We ran r²SCAN+rVV10 on BO₃Sb (Pbcm) and found that its total magnetic moment per atom is 0.0 Bohr magnetons per atom.

When K₂Pt₃S₄ (Fmmm) is calculated with r2SCAN, the volumetric mass density is 6.09 g cm⁻³, the energy relative to competing phases is 35 meV atom⁻¹ and the cohesive energy Ec is 4.23 eV per atom.

When NbOTe (P4/nmm) is calculated with r²SCAN+rVV10, the V/N is 19 Å^3/atom.

We ran PBE on Ir₃La₂Mg₂Si₃ (P4̄m2) and found that its enthalpy of formation is -0.6 eV per atom.